compound	system	method	remark	result
InGaZnO4 in a low-density amorphous state at 5.24 g/cm³	Ga atom (bonded to 4 O; 2.64 Å from the defect) at interstitial H (charge +1; as a hydroxyl; nearest metals Ga at 2.4 Å, Ga at 2.5 Å, Ga at 2.5 Å, Ga at 2.6 Å and Zn at 2.8 Å)	HSE06 on r²SCAN geometries	such values missed their lab check; a learned potential made the glass	⁷¹Ga quadrupolar coupling constant C_Q -17.1 MHz
amorphous In-Ga-Zn oxide (In:Ga:Zn = 1:3:2)	Ga atom (bonded to 4 O; 3.49 Å from the defect) at interstitial H (charge -1; as a hydroxyl; nearest metals Zn at 2.3 Å, Ga at 2.4 Å, Ga at 2.4 Å, In at 2.8 Å and In at 3.2 Å)	DFT (r2SCAN)	such values missed their lab check; a learned potential made the glass; metals trap two of the electrons, and in HSE06 such forms are almost never as stable as charge +1; includes a lasting rearrangement of the glass	⁷¹Ga quadrupolar coupling constant C_Q -16.1 MHz; electric field gradient asymmetry parameter 0.40
non-crystalline Ga2O3	Ga atom (bonded to 4 O; 3.50 Å from the defect) at interstitial H (charge -1; as H on metal; nearest metals Ga at 1.5 Å, Ga at 2.9 Å, Ga at 2.9 Å, Ga at 3.0 Å and Ga at 3.3 Å)	HSE06 on r²SCAN geometries	such values missed their lab check; a learned potential made the glass; usually not the lowest form at this charge; the sign means little, as η is near 1	⁷¹Ga quadrupolar coupling constant C_Q 13.6 MHz
In-Ga-Zn oxide (amorphous, 1:1:2 metal atomic ratio)	Ga atom (bonded to 4 O; 3.72 Å from the defect) at an O vacancy holding one H (charge -1; as H on metal; the missing O was bonded to 1 In, 1 Ga and 2 Zn; nearest metals Zn at 1.9 Å, Zn at 1.9 Å, In at 2.5 Å, Ga at 2.9 Å and In at 3.4 Å)	HSE06 on r²SCAN geometries	such values missed their lab check; a learned potential made the glass; it may ionize in a larger cell; metals trap two of the electrons, and in HSE06 such forms are almost never as stable as charge +1; includes a lasting rearrangement of the glass	⁷¹Ga quadrupolar coupling constant C_Q -17.6 MHz